compound, symmetry, system, functional, remark, result
θ-Al2O3, -, "(F_{O}–v_{O}) defect complex, charge 0, spin 1/2, on the O site with 3 Al at a mean 1.83 Å and the O site with 3 Al at a mean 1.79 Å, about C1 symmetry, nucleus: O with 4 Al at 1.79 to 2.04 Å, 3.06 Å from the atom with the most spin", DD-PBE0 on HSE06 geometries, -, isotropic hyperfine parameter a for ¹⁷O -62.6 MHz; ¹⁷O anisotropic HFCC A_aniso (A∥ = A_iso + 2A_aniso) -6.16 MHz; ¹⁷O quadrupolar coupling constant C_Q -1.30 MHz; ∫(ρ↑ − ρ↓) dV over the atom's Voronoi cell 0.054 electrons
monoclinic HfO2, -, "(C_{O}–Sr_{Hf}) defect complex, charge -1, spin 1/2, on the O site with 3 Hf at a mean 2.08 Å, about C1 symmetry, nucleus: O with 1 C at 1.47 Å and 3 Hf at 2.19 to 2.24 Å, 1.47 Å from the atom with the most spin", r²SCAN on HSE06 geometries, in a test radical the isotropic part was over 25% off the all-electron value, isotropic hyperfine parameter a for ¹⁷O -20.5 MHz; ¹⁷O anisotropic HFCC A_aniso (A∥ = A_iso + 2A_aniso) -10.6 MHz
monoclinic ZrO2, P21/c, "point defect Fe_{Zr}, charge -2, spin 2, about C1 symmetry, nucleus: O with 3 Zr at 2.11 to 2.21 Å and 1 Fe at 2.24 Å, 2.24 Å from the atom with the most spin, mean of 2 alike", r²SCAN on HSE06 geometries, in a test radical the isotropic part was over 25% off the all-electron value, isotropic hyperfine parameter a for ¹⁷O -8.13 MHz; ¹⁷O anisotropic HFCC A_aniso (A∥ = A_iso + 2A_aniso) -1.41 MHz
HfZrO4, Pc, "(W_{Hf}–v_{Hf}) defect complex, polar orthorhombic phase, Hf and Zr in alternate (001) planes, charge -3, spin 1/2, about C1 symmetry, nucleus: O with 1 W at 1.82 Å and 1 Zr at 2.13 Å, 1.82 Å from the atom with the most spin", DD-PBE0 on HSE06 geometries, -, isotropic hyperfine parameter a for ¹⁷O -0.52 MHz; ¹⁷O anisotropic HFCC A_aniso (A∥ = A_iso + 2A_aniso) -12.8 MHz; ¹⁷O quadrupolar coupling constant C_Q 3.14 MHz; ∫(ρ↑ − ρ↓) dV over the atom's Voronoi cell 0.067 electrons